[DFT-r2SCAN] tetragonal Sc₂PdPt₈Bi in I4/mmm, mid pair: N(E) within ~0.4 eV of E_F = 0.495 states/eV per atom, binding energy E_b of the defect pair (negative for attraction) = 0.006 eV
[DFT-r2SCAN] AgS2 in Pa-3, (001) surface, 12.2 Å film: average nearest-neighbor distance = 2.212 angstrom, distance between the top and bottom atomic planes of the slab = 10.47 angstrom, smallest interatomic separation = 2.005 angstrom
[DFT-PBEsol] SrAuAl in Pnma: formation enthalpy = -0.62 eV/atom
[SOGGA] cubic V₆AlSn in Pm3̄, Ge_Al, 1 out of 4 (remark: doubtful: it includes the strain energy of another functional's geometry): substitution energy = -1.10 eV
[DFT-PBEsol] K4Ba4Hg4BiSb3 in P-43m: mean atomic volume = 34.4 A^3/atom
[MS0] cubic U₃Bi₄ in I4̄3d: N(E) within ~0.4 eV of E_F = 1.290 states/eV per atom, spin polarisation near the Fermi level = 62.42 %, largest single-site spin moment (m_max) = 2.278 Bohr magnetons; vs observed: ordered moment 2.31 μB (Th3P4 type, for U, U5-6 sites, net moment along [001])
[B3PW91] monoclinic ZrSnS₃Se in C2/m: computed max. energy gap near E_F = 1.096 eV, computed occupied-unoccupied gap = 1.096 eV
[DFT-PBEsol] rhombohedral Mg₂Ni₃As in R3̄m, Mn_Ni, 1 out of 12: N(E) within ~0.4 eV of E_F = 0.505 states/eV per atom, spin polarisation near the Fermi level = -2.70 %, net magnetic moment of the simulation cell (spin only) = 2.373 Bohr magnetons, largest single-site spin moment (m_max) = 2.542 Bohr magnetons
[HSEsol] hexagonal CaHf₃N₄ in P6₃/mmc: N(E) within ~0.4 eV of E_F = 0.205 states/eV per atom
[DFT-HSE06] ThN, (001) film, t ≈ 13 Å, outermost Th atoms replaced with Zr: work function φ = 2.61 eV
[DFT-r2SCAN] MnGa in R-3m, Re substituting for Mn (site 1 of 3), 1 in 13 (remark: doubtful): substitution energy = 0.26 eV
[MEAM (force field)] Mn2Fe2Co3 in I4/mmm: G_VRH = 69.42 GPa, E_Hill = 184.2 GPa, second-order elastic constant C11 = 219.0 GPa, second-order elastic constant C12 = 150.8 GPa, second-order elastic constant C13 = 160.1 GPa, second-order elastic constant C33 = 216.8 GPa
[PET-OMat-S (machine-learned potential)] orthorhombic V₃B₃C in Cmcm, (001) surface, 4.4 Å thick layer: surface energy = 3.41 J/m²
[SevenNet-l3i5 (machine-learned potential)] TaMoCo5Pt in Amm2: K_0 = 252 GPa
[DFT-HSE06] tetragonal MgSc₂Sn in P4/mmm, Cd_Sn, 1 out of 8: N(E) within ~0.4 eV of E_F = 0.724 states/eV per atom
[PBEsol+SOC] CoPtNi2Al2 in P4mm: N(E) within ~0.2 eV of E_F = 0.837 states/eV per atom, largest single-site spin moment (m_max) = 1.156 Bohr magnetons, largest magnitude of the atomic orbital moment μ_L = 0.076 Bohr magnetons